With SevenNet-0 (machine-learned potential), we obtain for ordered Cd₀.₅Hg₀.₅S₀.₂₅Te₀.₇₅ (space group P3m1, No. 156) a formation energy per atom of -0.3 eV/atom.
Calculations on Pb₂CdS₂Se (space group Imm2, No. 44) with GW (G0W0 from HSE06) yield a calculated smallest valence-to-conduction band gap at the same k-point of 1.798 eV.
Calculations on ZrMnNi₆ (space group P4/mmm, No. 123) with r2SCAN yield a D_calc of 8.595 g/cm^3, a mean nearest-neighbour (NN) spacing of 2.524 Å, a cell length a of 5.146 Å, a cell length c of 3.636 Å and an avg. NN distance at the Mn site (12 neighbors) of 2.543 Å.
With r2SCAN, we obtain for Fe₇Pt₂Co₅ (space group P4/mmm, No. 123) (pressurized to 6 GPa) a net spin moment of 2.1 Bohr magnetons per atom.
With vdW-DF-cx, we obtain for MoP₂ (molybdenum diphosphide) (space group Pa-3, No. 205) a formation energy per atom of 0.2 eV/atom.
Calculations on VCrP8 (space group C2) with MS-PBEl yield a density of states within about 0.2 eV of the Fermi energy of 0.347 states/eV per atom.
With GFN1-xTB (tight binding), we obtain for B₅P₃As₂ (space group C2, No. 5) a bulk modulus B0 of 158 GPa.
Calculations on Y₂ScNi₉ (space group R-3m, No. 166) with PBEsol yield a formation energy per atom of -0.4 eV/atom.
With r2SCAN, we obtain for TaMoSi₂C₄ (space group P3m1, No. 156) an average volume per atom of 12 Å³ per atom.
With TPSS, we obtain for CdBe2HgS4 (space group I-42m) an orientationally averaged effective hole mass (harmonic average) of 0.400 m0.
Calculations on La₃Co₇Pd₂ (space group R-3m, No. 166) (at the lattice parameters of La₃Ir₇Pd₂) with HSE06 (remark: doubtful: the cell isn't fully relaxed) yield a net spin moment of 1.0 Bohr magnetons per atom.
With HSE06, we obtain for Mg₃S₂Se (space group R3m, No. 160) a formation energy per atom of -1.5 eV/atom.
With r2SCAN, we obtain for LaAgIn2Al (space group I-4m2) a formation energy per atom of -0.4 eV/atom.
Calculations on SnTiVN₄ (space group Cmc2₁, No. 36) with PET-OMat-S (machine-learned potential) yield a formation energy per atom of -0.5 eV/atom.
Calculations on BaMgSbH (space group P4/nmm, No. 129) with r2SCAN yield an elastic constant C13 of 23.83 GPa, an elastic constant C33 of 31.11 GPa, an elastic constant C44 of 29.77 GPa, a Poisson's ratio νH in the Hill approximation of 0.216, a polycrystalline longitudinal sound velocity of 3.718 km/s and a transverse acoustic velocity vT in polycrystalline form of 2.237 km/s.
Calculations on Be2CuScTe4 (space group Fmm2) with mBJ yield a calculated bandgap of 1.4 eV.
With PET-OMat-S (machine-learned potential), we obtain for a sheet of HfSn₂S₆ (both in-plane lattice constants changed by +4.8%) an E_strained − E_unstrained of 41.48 meV per atom and an average in-plane stress σ2D (+ tensile, − compressive) of 3.168 N/m.
Calculations on Pd2Si3Ge (space group Pn-3m) with HSE06 yield a calculated bandgap of 0.0 eV.
With PBEsol, we obtain for Co₂Pt₂PdNi (space group P4mm, No. 99) (under biaxial strain of -0.75% in the (001) plane) a lattice strain perpendicular to the (001) planes of 0.858 %.
Calculations on ordered Cd₀.₆Mg₀.₄S₀.₈Se₀.₂ (space group Imm2, No. 44) with PET-MAD-S 1.6 (machine-learned potential) (remark: without LO-TO splitting) yield a highest Γ-point phonon frequency of 312 cm⁻¹.
Calculations on S (space group R-3) (at 1.5 GPa) with r²SCAN+rVV10 yield an orientationally averaged effective hole mass (harmonic average) of 2.031 m0.
Calculations on BaFeRhO₆ (space group P312, No. 149) (pressurized to 1.5 GPa) with vdW-DF-cx (remark: doubtful) yield an average volume per atom of 14 Å³ per atom.
Calculations on GeSc₂HfO₆ (space group P-6m2, No. 187) with SevenNet-l3i5 (machine-learned potential) yield an elastic constant C44 of 48.84 GPa, a Poisson's ratio νH in the Hill approximation of 0.398, a polycrystalline longitudinal sound velocity of 5.659 km/s, a transverse acoustic velocity vT in polycrystalline form of 2.327 km/s and a θD from elastic constants of 333.4 K.
With HSE06, we obtain for In2CaGe (space group Fm-3m) (remark: without LO-TO splitting) a highest Γ-point phonon frequency of 165 cm⁻¹.